DFT results

According to RPA+ on HSE06's orbitals, La diffusing interstitially in HfSiO4 (zircon-type, charge state +3) (remark: this method missed its lab check) has an E_mig for diffusion along [0 0 1] of 2.05 eV.

At the r2SCAN meta-GGA level, Sn diffusing interstitially in AlN (charge state 0) (remark: r2SCAN's barrier changed by +0.33 eV from the smaller supercell to the larger, so it may not be converged in the cell's size; this method missed its lab check) shows a diffusion barrier in the (0 0 1) plane of 1.25 eV.

According to HSE06 hybrid DFT, Ru migration by the interstitial mechanism in SrTiO3 in I4/mcm (tetragonal, charge +4, unpaired electrons: 2) (remark: The search reached its limit of time before it had tried every likely hop, so a lower path is likelier than usual; The test that the top is a first-order saddle didn't settle) has an E_mig for 3D diffusion of 0.64 eV.

According to r2SCAN meta-GGA, Na diffusing interstitially in MoS2 in P63/mmc (bulk 2H, charge state +1) (remark: r2SCAN's barrier changed by -0.16 eV from the smaller supercell to the larger, so it may not be converged in the cell's size) has a migration energy in the (0 0 1) plane of 1.18 eV.

According to r2SCAN meta-GGA, Cr migration by the interstitial mechanism in BN (zinc-blende, charge 0) (remark: At the highest saddle the closed shell isn't the lowest electronic state; this method missed its lab check) has a barrier to long-range migration in 3D of 4.39 eV.

At the CCSD(T) embedded in RPA+ level, Zn diffusing interstitially in GeO2 (α-quartz, charge state +2) (remark: this method missed its lab check) shows an E_mig for diffusion along [0 0 1] of 0.22 eV.

At the r2SCAN meta-GGA level, migration of the C(O)–V(O) pair in SnO2 in P42/mnm (rutile, charge state 0, unpaired electrons: 2) (remark: At the lowest form or the saddle a carrier is only weakly bound, and spreads over much of the supercell) shows a migration barrier height along [0 0 1] of 2.39 eV, a maximum saddle-point energy of jumps in which the solute moves of 1.93 eV and an Em (3D, upper bound) of 2.68 eV.

According to r²SCAN on a learned potential's paths, O migration by the vacancy mechanism in Cs2UO4 in I4/mmm (charge: -2, path: the easiest) has a migration energy of 0.76 eV.

According to HSE06 hybrid DFT, La diffusing interstitially in ordered In0.5Ga0.5As in P-4m2 (ordered zinc-blende, charge state +3) has a migration energy in the (0 0 1) plane of 0.84 eV.

At the HSE06 hybrid DFT level, Ag diffusing interstitially in Al2O3 (corundum, charge state +2, unpaired electrons: 1) (remark: this method missed its lab check) shows a barrier to long-range migration in 3D of 1.99 eV.

At the r2SCAN meta-GGA level, Ta diffusing interstitially in GaN (charge state +2, unpaired electrons: 1) shows a migration energy in the (0 0 1) plane of 1.19 eV and an Em (3D, upper bound) of 1.56 eV.

According to r²SCAN on a learned potential's paths, Mg diffusing interstitially in SnGa2MgN4 in I-42m (ion charge: 2, path: the easiest) has a migration energy of 2.19 eV.

According to r²SCAN on a learned potential's paths, V(Y) migration in Rh3Y7 in P63mc (path: the easiest) has a migration energy of 0.41 eV.

At the HSE06 hybrid DFT level, Ta diffusing interstitially in Al5Y3O12 in Ia-3d (garnet, charge state +5) (remark: In r2SCAN a form with the displaced host atom further from the guest, or the host further rearranged, lies up to 0.5 eV below the lowest compact form) shows an E_mig for 3D diffusion of 2.08 eV.

At the HSE06 hybrid DFT level, As diffusing interstitially in Ge (charge state +1) shows a barrier to long-range migration in 3D of 0.19 eV.

According to HSE06 hybrid DFT, Co migration by the interstitial mechanism in TiO2 in I41/amd (anatase, charge +3, unpaired electrons: 2) has an E_mig for 3D diffusion of 1.01 eV.

According to r²SCAN on a learned potential's paths, Cd diffusing interstitially in zincblende CdS in F-43m (ion charge: 2, path: the easiest) has a migration energy of 0.60 eV.

According to HSE06 hybrid DFT, Be migration by the interstitial mechanism in SiC (3C, charge +2) (remark: this method missed its lab check) has a barrier to long-range migration in 3D of 2.63 eV.

According to HSE06 hybrid DFT, Au diffusing interstitially in HfO2 (polar orthorhombic, charge state -1) (remark: In r2SCAN a form with the displaced host atom further from the guest, or the host further rearranged, lies up to 0.1 eV below the lowest compact form; this method missed its lab check) has an E_mig for diffusion along [0 0 1] of 1.30 eV.

According to RPA+ on HSE06's orbitals, migration of the Si(In)–V(In) pair in InP (charge state -2) (remark: this method missed its lab check) has a barrier to long-range migration in 3D of 2.98 eV.

At the HSE06 hybrid DFT level, Be migration by the interstitial mechanism in Si3N4 in P63/m (β-phase, charge +2) shows a migration barrier height along [0 0 1] of 0.42 eV.

At the HSE06 hybrid DFT level, V(O) migration in TaLiO3 (rhombohedral, charge state +2) (remark: not checked against measurements) shows a migration energy for a next-nearest-neighbour jump of 2.79 Å of 1.11 eV.

At the r2SCAN meta-GGA level, Li diffusing interstitially in GaP (charge state +1) shows an E_mig for 3D diffusion of 0.65 eV.

At the r2SCAN meta-GGA level, Ar migration by the interstitial mechanism in Sc2O3 in Ia-3 (bixbyite, charge 0) shows an E_mig for 3D diffusion of 2.49 eV.